Task: estimate the PBEsol result for strontium zinc oxide (Cmcm, No. 63).
Answer: ΔHf -2.15 eV per atom

Q: What does r²SCAN give for the (110) surface plane of lead metastannate (C2/m, No. 12) (d_slab = 12.7 Å)?
A: The ionization potential is 5.61 eV.

Q: What does PBEsol give for Zr3PdZn2 (P4/mmm, No. 123)?
A: The average volume per atom is 17.9 Å³/atom.

Task: estimate the HISS result for the (11-20) surface of YAgAl4Ge2 (R-3m) (10.5 Å film).
Answer: mean density of states in a window of roughly ±0.2 eV centred on EF 0.311 states/eV per atom

Task: estimate the rSCAN result for ordered Hf2BiSb0.5P0.5 (P-3m1, No. 164).
Answer: mean density of states in a window of roughly ±0.4 eV centred on EF 0.300 states/eV per atom

Task: estimate the r2SCAN+rVV10 result for the (0001) surface plane of Mg3Zr4 (P63/m, No. 176) (d_slab = 12.4 Å).
Answer: electron work function 4.12 eV

Task: estimate the PBEsol result for the (010) surface of Sc6Ir5Pt (Cmmm) (19.9 Å film).
Answer: surface energy 2.11 J/m^2

Q: What does PBEsol+SOC give for the neutral V_{Ni} defect (site 1 of 2) in LiNi2IO6 (R3, No. 146) (40-atom simulation cell)?
A: The net spin magnetization integrated over the cell is 0.069 Bohr magnetons, the highest spin magnetic moment among all atomic sites is 1.404 Bohr magnetons and the highest atom-resolved orbital moment mL in absolute value is 0.133 Bohr magnetons.

Q: What does r2SCAN+D3(BJ)-ATM give for a neutral Te-on-Cd antisite in CdZn2STe2 (C222) (24-atom cell, from the pure elements)?
A: The ΔEf is 2.30 eV.

Q: What does PET-OMat-S (machine-learned potential) give for ZrTi5N (Cm, No. 8)?
A: The ΔHf is -0.54 eV per atom.

Task: estimate the HISS result for the (010) surface plane of Fe2Pt3Al (Cmmm, No. 65) (d_slab = 11.7 Å).
Answer: calculated band-gap energy 0.00 eV

Task: estimate the SevenNet-0 (machine-learned potential) result for the (001) surface of Ni5Cu6 (C2/m) (10.7 Å film).
Answer: surface energy 1.78 J/m^2

Task: estimate the rVV10 result for the Cs_{Ba} defect in BaAl2Te4 (P4/nbm, No. 125) (1/4 substitution).
Answer: calculated largest energy gap near the Fermi level 1.404 eV and calculated E_gap (HOMO-LUMO) 0.000 eV

Task: estimate the HSE06 result for the (010) surface plane of Ba3Mg2As4 (C2/m, No. 12) (d_slab = 9.1 Å).
Answer: conduction band minimum below the vacuum level 2.54 eV

Task: estimate the PBEsol result for the Ga_{Al} defect in Pu3Al (P4mm, No. 99) (1/8 substitution).
Answer: mean density of states in a window of roughly ±0.4 eV centred on EF 2.467 states/eV per atom, net spin magnetization integrated over the cell 0.050 Bohr magnetons and highest spin magnetic moment among all atomic sites 3.617 Bohr magnetons

Q: What does r2SCAN+rVV10 give for the S_{I} defect in gold(I) iodide (Cmme, No. 67) (1/16 substitution) (remark: doubtful: it includes the strain energy of another functional's geometry)?
A: The substitutional energy is 1.15 eV.